According to r2SCAN, the Cl-for-O substitution in amorphous In-Ga oxide with 1 In to every 2 Ga (threefold O site in the pristine host, with Ga at 1.82 Å and In at 2.10 and 2.21 Å) (remark: a learned potential made the glass; not checked against measurements; one site in one model; includes a lasting rearrangement of the glass) has a charge-state transition level (+/−) under the CBM of -0.74 eV.

According to DD-PBE0, substitutional F at the O site in low-density amorphous InGaZnO4 (ρ = 5.53 g/cm³) (O site with Ga–O = 1.90 Å, Zn–O = 2.02, 2.12 Å and In–O = 2.11 Å before defect formation) (remark: a learned potential made the glass; not checked against measurements; one site in one model; the ion has left its site, so it's more like an interstitial near a neutral vacancy; includes a lasting rearrangement of the glass) has a charge-state transition level (+/−) under the CBM of 0.06 eV.

According to r2SCAN, a single F-for-O substitution in an amorphous oxide with cation composition In:Ga:Zn = 1:2:1 (fourfold oxygen site, bonds of 1.84 and 1.93 Å to Ga, 2.10 Å to In and 2.30 Å to Zn before defect formation) (remark: a learned potential made the glass; not checked against measurements; one site in one model; in a larger cell the conduction band may take its electrons) has a charge-state transition level (+/−) under the CBM of -0.56 eV.

According to rev-vdW-DF2, the In adatom defect in free-standing monolayer h-BN (remark: the conduction band edge is a weakly bound state; such values missed their lab check) has a charge-state transition level (+/0) under the CBM of 2.61 eV.

At the r2SCAN level, self-trapped holes (a peroxide at charge +2) in amorphous In-Ga oxide (In:Ga = 1:1) (on atoms within a few Å of an O site at the top of the valence band, originally bonded to Ga at 1.91 Å, In at 2.04 Å, In at 2.13 Å) (remark: a learned potential made the glass; not checked against measurements, and a related check on crystals missed; one site in one model) shows a charge-state transition level (2+/0) under the CBM of 1.77 eV and a charge-state transition level (2+/0) referenced to the VBM of 0.03 eV.